DFT results

Compound & Symmetry & System & Functional & Remark & Result \\
\hline
a free-standing (100) film of 6 cation layers cut from monoclinic (P21/c) Hf0.5Zr0.5O2 & - & Hf and Zr in alternate planes, 2×1 cell, bare & r²SCAN+rVV10 & not checked against measurements & average bond length of 2-fold coordinated surface O 1.97 angstrom; average Bader charge of 2-fold coordinated surface O -1.21 e; average bond length of 4-fold coordinated surface O 2.24 angstrom; average Bader charge of 4-fold coordinated surface O -1.38 e \\
freestanding HfO$_{2}$ membrane with (101) faces and 8 cation layers, derived from the centrosymmetric Pbcn polymorph & - & indexed on a 4.9 × 5.7 × 5.2 Å cell, bare & r²SCAN+rVV10 & the same calculation in HSE06 missed its lab check; the k-mesh can miss a band edge & average bulk-referenced IP of the two surfaces 7.21 eV \\
bare W(110) surface & - & Al atom (in AlCl; bonded to Cl, and to 4 W of the surface) of reacted AlCl3 (split into AlCl (on W) and 2 × Cl (on W)), coverage 0.88 per nm² & r²SCAN+rVV10 & other products may be lower & bond distance R(Al–Cl) 2.10 angstrom; d$_{min}$(Al_ads–W_surf) 2.57 angstrom; Al-W bond length to surface (max) 2.99 angstrom; height h above the top non-H atom of the adsorbate-free slab 2.0 angstrom \\
gas-phase dissociative ionization e⁻ + Al(nBu)Cl2 → AlCl2 + nBu⁺ (rearranged) + 2 e⁻ & - & - & CCSD(T)//ωB97X-D3(BJ) & not checked against measurements & thermochemical onset at 0 K 10.57 eV \\
gaseous MnBr(CO)5 & - & name: bromopentacarbonylmanganese & ωB97M-V//ωB97X-D3(BJ) & - & Mn-centred 3d character of the orbital holding the additional electron in the structurally relaxed anion 37 %; C-centred 2p character of the orbital holding the additional electron in the structurally relaxed anion 22 %; Br-centred 4p character of the orbital holding the additional electron in the structurally relaxed anion 20 %; O-centred 2p character of the orbital holding the additional electron in the structurally relaxed anion 11 %; C-centred 2s character of the orbital holding the additional electron in the structurally relaxed anion 6 %; excess-electron orbital weight outside the occupied free-atom shells (relaxed anion) 4 % \\
CH$_{2}$C(O)CHC(O)CHO* → CH$_{2}$C(O)CHC(O)CO* + H* on Cu(111) & - & - & harmonic transition-state theory on optB88-vdW//rev-vdW-DF2 & the same calculation in rev-vdW-DF2 missed its lab check on barriers & log10 of the forward rate constant in s⁻¹ at 200 °C 4.4; log10 of the forward rate constant in s⁻¹ at 300 °C 6.0; log10 of the forward rate constant in s⁻¹ at 400 °C 7.1; log₁₀(k_−1/s⁻¹), reverse step, per site with θ = 1 for each reacting adsorbate, T = 300 °C 9.2 \\
isolated neutral Ne–Ba atom pair & - & lowest electronic state found, spin-unrestricted & scalar-relativistic r²SCAN & - & expectation value of S² at a separation of 3.25 Å 0.00; expectation value of S² at a separation of 3.5 Å 0.00 \\
a-InGaZnO (In:Ga:Zn = 1:2:1) & - & O atom (bonded to 1 In and 2 Zn; 2.83 Å from the defect) at an O vacancy holding two H (charge 0; as two H on metals; the missing O was bonded to 1 Ga and 3 Zn; nearest metals Zn at 1.7 Å, Zn at 1.9 Å, Zn at 1.9 Å, Ga at 2.4 Å and In at 3.5 Å) & LAK on r²SCAN geometries & such values missed their lab check; a learned potential made the glass; includes a lasting rearrangement of the glass & ¹⁷O quadrupole coupling C_Q (eQV_zz/h) 3.67 MHz \\
the gas-phase reaction Zr(NMe2)3(StBu) → Zr(NMe2)3 + StBu & - & - & a collision-limit estimate on CCSD(T)//PBE0-D3(BJ) & not checked against measurements & maximum possible log10 k∞ at 200 °C, k∞ in s⁻¹ -22.4; maximum possible log10 k∞ at 300 °C, k∞ in s⁻¹ -15.0; maximum possible log10 k∞ at 400 °C, k∞ in s⁻¹ -9.8 \\
gas-phase reaction e + BaO → O⁺ + Ba + 2e & - & - & B2GP-PLYP-D3(BJ)//ωB97X-D3(BJ) & not checked against measurements & thermochemical onset at 0 K 19.20 eV \\
cleavage of the Sn–O bond by aqueous OH⁻ in the Sn(OH)$_{3}$-OSn(OH)$_{3}$ cluster model of SnO$_{2}$ & - & 4 further explicit waters, etchant at 1 mol/L, hydrolysis & B3LYP-D4/C-PCM & this method missed its lab check; the metal has fewer neighbors than in many solids, so may react far more easily than its film; the metal may hold too few waters; ωB97M-V's barriers on metals are below measured ones; forms with a further bridge, which can be much lower, were left out & increase in Gibbs energy at 25 °C across the pair of points setting the barrier in ωB97M-V 46.3 kJ/mol \\
GeNi$_{2}$Sr & P6$_{3}$/mmc & (10-10) top surface, current in that plane and perpendicular to [-12-10], single crystal with fully diffuse surfaces & r²SCAN + a Boltzmann size-effect model & not checked against measurements; its bulk resistivity comes from a calculation that missed its lab check & 295 K resistivity of a 5 nm-thick film 238 μΩ cm; 295 K resistivity of a 10 nm-thick film 168 μΩ cm; 295 K resistivity of a 20 nm-thick film 129 μΩ cm \\
N$_{2}$OSi$_{2}$ & Cmc2$_{1}$ & N vacancy (V$_\text{N}$), net spin 0 μB at charge -1 and 1 μB at charge -2 & DFT-r2SCAN & this method missed its lab check & (2-/-) CTL above the VBM 5.37 eV; (2-/-) CTL below the CBM 0.26 eV \\
elementary step Rh(CF$_{3}$C(O)CC(CF$_{3}$)O)(ads) → Rh(ads) + CF$_{3}$C(O)CC(CF$_{3}$)O(ads) on the Rh(211) surface & - & - & harmonic transition-state theory on rev-vdW-DF2 & this method missed its lab check on barriers; an earlier saddle may be higher & log10 of the forward rate constant in s⁻¹ at 200 °C 7.0; log10 of the forward rate constant in s⁻¹ at 300 °C 8.0; log10 of the forward rate constant in s⁻¹ at 400 °C 8.7; log₁₀(k_−1/s⁻¹), reverse step, per site with θ = 1 for each reacting adsorbate, T = 300 °C 11.2 \\
dissociation of adsorbed CH$_{2}$OH into adsorbed CH$_{2}$ and OH on the Si-terminated (112) surface of tetragonal WSi$_{2}$ & - & - & rev-vdW-DF2 & - & breaking C-O bond distance at the TS 1.85 angstrom; ν‡ (magnitude of the imaginary frequency, fixed slab) 478 cm-1; net Bader charge of the adsorbate at the transition state -1.01 e; ΔE$_{ZPE}$‡ for the forward reaction -0.06 eV \\
Ru & P63/mmc & in shear on (11-22) along [11-2-3], other stresses relaxed & RPBE & not checked against measurements & engineering shear strain γ at the ideal shear strength 17.5 % \\
V_O in amorphous In-Ga-Zn-O (In:Ga:Zn = 2:3:1 at. ratio) & - & 174-atom sample no. 5, Fermi level at the conduction band minimum, against ½O2 & DD-PBE0 & a learned potential made the glass; not checked against measurements & formation energy at the most stable site in charge state +2 2.95 eV; formation energy at the most stable site in charge state 0 2.78 eV \\
gas-phase protolysis MoO2Cl2 + (CH3)3CNH2 → MoO2((CH3)3CNH)Cl + HCl & - & - & PW6B95-D3(BJ)//ωB97X-D3(BJ) & the same calculation in ωB97M-V missed its lab check on activation energies & activation enthalpy at 298 K relative to the separated reactants on the singlet surface 37.1 kJ/mol \\
gaseous CuCl(vtms)⁻ & - & doublet, anion of: chloro(vinyltrimethylsilane)copper & ωB97X-D3(BJ) & - & ZPVE 4.176 eV \\
the gas-phase dissociative ionization e⁻ + GaMePh → GaMe⁺ + Ph + 2 e⁻ & - & - & r²SCAN-D4//ωB97X-D3(BJ) & not checked against measurements & thermochemical onset at 0 K 9.58 eV \\
W on an outer site of N in free-standing monolayer WSi2N4 & - & - & rev-vdW-DF2 & not checked against measurements & formation energy when neutral (from bcc W and N2 gas) 8.74 eV \\
aqueous conversion of [Co(C2H4NO2)2(H2O)2] (octahedral, quartet, ligand bound by 2 amine N and 2 carboxyl O) to [Co(C2H4NO2)2(H2O)] (trigonal bipyramidal, quartet, ligand bound by 2 amine N and 2 carboxyl O) & - & balanced by liquid water; ligand, in any protonation state: glycinate & r²SCAN-D4/SMD//B3LYP-D4 with no outer waters & not checked against measurements & standard ΔG at 25 °C 5.8 kJ/mol \\
low quartz (O$_{2}$Si) & - & Al incorporated on the Si sublattice (Al$_\text{Si}$), charge -1, C2 symmetry, atom: the defect's Al, with 4 O as neighbours & DFT-r2SCAN & - & maximum eigenvalue of the atom's 3×3 on-site Hessian block (all other atoms frozen) 33.5 eV/Å²; self-force constant along the middle principal axis with the rest of the lattice frozen 31.0 eV/Å²; smallest eigenvalue of the on-site force-constant matrix with all other atoms held fixed 29.5 eV/Å² \\
amorphous InGaZnO4 (cooled at 270 K/ps) & - & H on metal at an O vacancy holding one H (charge +1) & LAK on r²SCAN geometries & such values missed their lab check, which had only other elements; a learned potential made the glass; some sites include a lasting rearrangement of the glass & magnitude of the ²H NQCC C_Q, 24-site average 0.064 MHz; ²H nuclear quadrupole coupling constant C_Q (absolute value, minimum over 24 sites) 0.031 MHz; ²H nuclear quadrupole coupling constant C_Q (absolute value, maximum over 24 sites) 0.094 MHz; 1σ width of the distribution of ²H quadrupolar coupling (C_Q) magnitudes over 24 sites 0.016 MHz; size of the quadrupole coupling C_Q of ²H (mean over the 4 sites where it's bonded to 1 Ga) 0.080 MHz; size of the quadrupole coupling C_Q of ²H (mean over the 4 sites where it's bonded to 1 Ga and 1 Zn) 0.072 MHz \\
hydrogen-terminated silicon (110) with one Si-H bond per top-layer atom & - & etch step (*Si)(*SiH)2SiF + HCl(g) → (*SiH)2SiClF + *SiH (HCl breaking the Si-Si back bond), 1.25 nm² cell & HSE06-D3(BJ)//r²SCAN+rVV10 & not checked against measurements & binding energy of the reactant to the surface (negative if bound) -0.25 eV; ΔE$_{rxn}$ from isolated reactants to product -0.55 eV \\
α-Al$_{2}$O$_{3}$ & R$\bar{3}$c & In incorporated on the Al sublattice (In$_\text{Al}$), charge -2, In relaxed off the site, no free-carrier scattering, 1e20 defects/cm³, averaged over directions & PBEsol (partly with r²SCAN force constants) + T-matrix and Boltzmann transport & the same calculation in r2SCAN missed its lab check on dopants that give free carriers; the defect's scattering is probably a little low; may not be converged in the phonon mesh & LTC at 300 K with the defect modelled solely by changes in interatomic force constants 28.1 W m⁻¹ K⁻¹ \\
CaAuIn & Pnma & r2SCAN structure, axes b < a < c & HSE06 + Boltzmann transport with a constant mean free path & the same calculation in r2SCAN missed its lab check & n$_{H}$(295 K) from the magnitude of the mean Hall coefficient 2.32 ×10²² cm⁻³; Hall mobility per nm of mean free path at 295 K 1.25 cm²/Vs \\
polar orthorhombic (Pca21) HfO2 with Si on 3.12% of the cation sites and uncompensated vacancies on 1.56% of the O sites & - & stress-free, one quasi-random Hf31SiO63 cell & r²SCAN+rVV10 & - & mean Bader charge on Si atoms 3.30 e; mean Bader charge on Hf atoms 2.69 e; mean Bader charge on O atoms -1.38 e \\
a-InGaZnO (In:Ga:Zn = 1:3:2) & - & Ga atom (bonded to 4 O; 3.58 Å from the defect) at an O vacancy holding two H (charge 0; as two H on metals; the missing O was bonded to 2 Ga and 1 Zn; nearest metals Ga at 1.7 Å, Zn at 2.0 Å, Ga at 2.0 Å, Ga at 3.1 Å and In at 3.4 Å) & DFT-r2SCAN & such values missed their lab check; a learned potential made the glass & ⁷¹Ga quadrupole coupling C_Q (eQV_zz/h) 15.5 MHz; quadrupolar asymmetry parameter η$_{Q}$ 0.38 \\
amorphous GaZnO_x (Ga/Zn = 1/1) & - & Ga atom (bonded to 4 O; 2.55 Å from the defect) at interstitial H (charge -1; as a hydroxyl; nearest metals Zn at 2.5 Å, Ga at 2.6 Å, Zn at 2.6 Å, Zn at 2.6 Å and Zn at 2.6 Å) & LAK on r²SCAN geometries & such values missed their lab check; a learned potential made the glass; it may ionize in a larger cell; metals trap two of the electrons, and in HSE06 such forms are almost never as stable as charge +1; includes a lasting rearrangement of the glass & ⁷¹Ga quadrupole coupling C_Q (eQV_zz/h) -15.5 MHz \\
bare C54-TiSi2(001) & - & Cl atom (bonded to Si, and to Ti of the surface; Cl-Si 2.17 Å, Cl-surface Ti 2.64 Å) of intact adsorbed Si2Cl6, coverage 0.64 per nm² & r²SCAN ΔSCF on r²SCAN+rVV10 geometries & its lab check passed, but had no case like this; the thin slab distorts; the surface is metastable, as it has a lower form; partly dissociated, with a bond stretched by over 18%; at best metastable, as a reacted form is lower; a bond of the surface opens & Cl 2p3/2 binding energy (referenced to the Fermi level, calibrated to one measured line) 199.97 eV \\
electron-induced heterolytic cleavage SnBr$_{2}$I → SnBrI⁺ + Br⁻ in the gas phase & - & - & ωB97M-V//ωB97X-D3(BJ) & not checked against measurements & thermochemical onset at 0 K 7.28 eV \\